a free-standing (011) film of 8 cation layers cut from polar orthorhombic (Pca21) HfO2, polar axis c, with 2 × (F⁻ added on the positive face and O replaced by F on the negative face) per 37 Å² cell | r2SCAN+rVV10 (remark: not checked against measurements) | energy of the crystal that it was cut from relative to the bulk monoclinic (P21/c) phase 44.8 meV per cation